Simulation summary

Task: estimate the r²SCAN with spin–orbit coupling result for orthorhombic tungsten molybdenum selenide (WMoSe$_{4}$) (#35) (remark: The undoped crystal's own electrons and holes change the coefficient by 10 μV/K or more up to 10¹⁸ per cm³ at 900 K, and the second set's often at heavier doping and lower temperature too. Those values hang on the gap, and on giving electrons and holes the same relaxation time. r2SCAN usually makes a gap too narrow. HSE06 gives these bands a gap of 1.43 eV).
Answer: undoped carriers of each sign (600 K) 3.5e+15 per cm³ and undoped carriers of each sign (900 K) 2.4e+17 per cm³

Task: estimate the r²SCAN with spin–orbit coupling result for tetragonal CdIn$_{2}$GeN$_{4}$ (#121) (remark: The undoped crystal's own electrons and holes change the coefficient by 10 μV/K or more up to 10¹⁹ per cm³ at 600 K and up to 10²⁰ at 900 K, and the second set's often at heavier doping and lower temperature too. Those values, of which some even have their sign reversed, hang on the gap, and on giving electrons and holes the same relaxation time. r2SCAN usually makes a gap too narrow. HSE06 gives these bands a gap of 1.16 eV).
Answer: undoped carriers of each sign (300 K) 8e+14 per cm³, undoped carriers of each sign (600 K) 3.1e+17 per cm³ and undoped carriers of each sign (900 K) 2.9e+18 per cm³

Task: estimate the r²SCAN with spin–orbit coupling result for tetragonal silver cadmium gallium telluride (AgCd$_{2}$GaTe$_{4}$) (#121) (remark: The undoped crystal's own electrons and holes change the coefficient by 10 μV/K or more up to 10¹⁸ per cm³ at 900 K, and the second set's often at heavier doping and lower temperature too. Those values hang on the gap, and on giving electrons and holes the same relaxation time. r2SCAN usually makes a gap too narrow. HSE06 gives these bands a gap of 1.18 eV).
Answer: undoped carriers of each sign (600 K) 4.4e+15 per cm³ and undoped carriers of each sign (900 K) 1.2e+17 per cm³

Q: What does HSE06 with spin–orbit coupling give for tetragonal calcium telluride (CaTe$_{2}$) (#140)?
A: The undoped carriers of each sign (300 K) is 2.9e+14 per cm³, the undoped carriers of each sign (600 K) is 2.8e+17 per cm³ and the undoped carriers of each sign (900 K) is 3.6e+18 per cm³.

Task: estimate the HSE06 with spin–orbit coupling result for orthorhombic Zn$_{5}$Te$_{4}$S (#44).
Answer: undoped carriers of each sign (900 K) 2.3e+14 per cm³

Task: estimate the HSE06 with spin–orbit coupling result for Ba3ThSe7 (Imm2).
Answer: undoped carriers of each sign (900 K) 5.5e+15 per cm³

Q: What does r²SCAN with spin–orbit coupling give for UO3 (Pm-3m) (remark: The undoped crystal's own electrons and holes change the coefficient by 10 μV/K or more up to 10¹⁸ per cm³ at 900 K, and the second set's often at heavier doping and lower temperature too. Those values hang on the gap, and on giving electrons and holes the same relaxation time. r2SCAN usually makes a gap too narrow. HSE06 gives these bands a gap of 2.39 eV)?
A: The undoped carriers of each sign (600 K) is 1.6e+16 per cm³ and the undoped carriers of each sign (900 K) is 8.5e+17 per cm³.

Task: estimate the r²SCAN with spin–orbit coupling result for HgCrO4 (Cmcm).
Answer: undoped carriers of each sign (900 K) 9.9e+15 per cm³

Task: estimate the HSE06 with spin–orbit coupling result for SnGe7Te8 (R3m).
Answer: undoped carriers of each sign (300 K) 2.5e+14 per cm³, undoped carriers of each sign (600 K) 1.8e+17 per cm³ and undoped carriers of each sign (900 K) 2.5e+18 per cm³

Task: estimate the HSE06 with spin–orbit coupling result for cubic barium platinum germanide (BaPtGe) (#198).
Answer: undoped carriers of each sign (300 K) 9.6e+20 per cm³, undoped carriers of each sign (600 K) 9.8e+20 per cm³ and undoped carriers of each sign (900 K) 1e+21 per cm³

Task: estimate the r²SCAN with spin–orbit coupling result for tetragonal zinc indium telluride (ZnIn$_{2}$Te$_{4}$) (#111) (remark: The undoped crystal's own electrons and holes change the coefficient by 10 μV/K or more up to 10¹⁸ per cm³ at 900 K, and the second set's often at heavier doping and lower temperature too. Those values hang on the gap, and on giving electrons and holes the same relaxation time. r2SCAN usually makes a gap too narrow. HSE06 gives these bands a gap of 1.23 eV).
Answer: undoped carriers of each sign (600 K) 3.1e+15 per cm³ and undoped carriers of each sign (900 K) 1.5e+17 per cm³

Task: estimate the r²SCAN with spin–orbit coupling result for orthorhombic Sc$_{2}$TeS$_{2}$ (#71) (remark: The undoped crystal's own electrons and holes change the coefficient by 10 μV/K or more up to 10¹⁸ per cm³ at 900 K, and the second set's often at heavier doping and lower temperature too. Those values hang on the gap, and on giving electrons and holes the same relaxation time. r2SCAN usually makes a gap too narrow. HSE06 gives these bands a gap of 1.43 eV).
Answer: undoped carriers of each sign (600 K) 3.5e+15 per cm³ and undoped carriers of each sign (900 K) 1.9e+17 per cm³